1. antipolar o-ZrO$_{2}$ (Pbca) with 3.12% Ba cation substitution compensated by 1.56% vacancies on the O sublattice, epitaxially strained to the (111) plane of the polar phase at -2% biaxial strain, in its own lowest-energy orientation, single Zr$_{31}$BaO$_{63}$ SQS: HSE06 on r2SCAN+rVV10 geometries (remark: not checked against measurements) energy relative to the polar Pca21 film -21.6 meV per formula unit
2. monoclinic (P21/c) HfO2, clamped to the polar phase's (111) plane at +2% biaxial strain, in its own lowest orientation: r²SCAN (remark: not checked against measurements) energy relative to the polar Pca21 film -18.3 meV per formula unit
3. scandium-doped Hf$_{0.5}$Zr$_{0.5}$O$_{2}$, monoclinic P21/c polymorph, 6.25% cation-site substitution, 1.56% of O sites vacant as compensation, epitaxially strained to the (111) plane of the polar phase at -2% biaxial strain, in its own lowest-energy orientation, single Hf$_{15}$Zr$_{15}$Sc$_{2}$O$_{63}$ SQS: r2SCAN+rVV10 (remark: not checked against measurements; the monoclinic phase is strongly distorted) energy relative to the polar Pca21 film 6.3 meV per formula unit
4. monoclinic Hf$_{0.5}$Zr$_{0.5}$O$_{2}$, space group P21/c, epitaxially strained to the (111) plane of the polar phase at +2% biaxial strain, in its own lowest-energy orientation, single Hf$_{16}$Zr$_{16}$O$_{64}$ SQS: HSE06 on r2SCAN+rVV10 geometries (remark: not checked against measurements) energy relative to the polar Pca21 film -10.6 meV per formula unit
5. Ti-doped monoclinic ZrO$_{2}$ (P21/c) with 6.25% of cation sites substituted, epitaxially strained to the (001) plane of the polar phase at 0% biaxial strain, in its own lowest-energy orientation, single Zr$_{30}$Ti$_{2}$O$_{64}$ SQS: HSE06 on r2SCAN+rVV10 geometries (remark: not checked against measurements) energy relative to the polar Pca21 film -52.4 meV per formula unit
6. antipolar o-ZrO$_{2}$ (Pbca) with 6.25% Al cation substitution compensated by 1.56% vacancies on the O sublattice, epitaxially strained to the (001) plane of the polar phase at +1% biaxial strain, in its own lowest-energy orientation, single Zr$_{30}$Al$_{2}$O$_{63}$ SQS: HSE06 on r2SCAN+rVV10 geometries (remark: not checked against measurements) energy relative to the polar Pca21 film 17.7 meV per formula unit
7. ZrO$_{2}$:Ce (Pca2₁, Ce on 6.25% of cation sites), epitaxially strained to the (001) plane of the polar phase at -1% biaxial strain, in its own lowest-energy orientation, single Zr$_{30}$Ce$_{2}$O$_{64}$ SQS: r²SCAN (remark: not checked against measurements) energy relative to the polar Pca21 film 0.0 meV per formula unit
8. t-ZrO$_{2}$:Mg (P42/nmc) with 3.12% Mg on the cation sublattice and 1.56% charge-compensating V_O on the O sublattice, epitaxially strained to the (001) plane of the polar phase at -3% biaxial strain, in its own lowest-energy orientation, single Zr$_{31}$MgO$_{63}$ SQS: LDA (remark: the same calculation in r2SCAN+rVV10 missed its lab check) energy relative to the polar Pca21 film -40.0 meV per formula unit
9. calcium-doped HfO$_{2}$ in the polar Pca2_1 phase, Ca on 3.12% of cation sites with compensating V_O on 1.56% of O sites, epitaxially strained to the (111) plane of the polar phase at +3% biaxial strain, in its own lowest-energy orientation, single Hf$_{31}$CaO$_{63}$ SQS: LDA (remark: not checked against measurements) energy relative to the polar Pca21 film 0.0 meV per formula unit
10. calcium-doped ZrO$_{2}$ in the polar Pca2_1 phase, Ca on 3.12% of cation sites with compensating V_O on 1.56% of O sites, epitaxially strained to the (111) plane of the polar phase at 0% biaxial strain, in its own lowest-energy orientation, single Zr$_{31}$CaO$_{63}$ SQS: r2SCAN+rVV10 (remark: not checked against measurements) energy relative to the polar Pca21 film 0.0 meV per formula unit
11. antipolar o-ZrO$_{2}$ (Pbca) with 6.25% Sc cation substitution compensated by 1.56% vacancies on the O sublattice, epitaxially strained to the (001) plane of the polar phase at -1% biaxial strain, in its own lowest-energy orientation, single Zr$_{30}$Sc$_{2}$O$_{63}$ SQS: GGA-PBEsol (remark: not checked against measurements) energy relative to the polar Pca21 film -12.4 meV per formula unit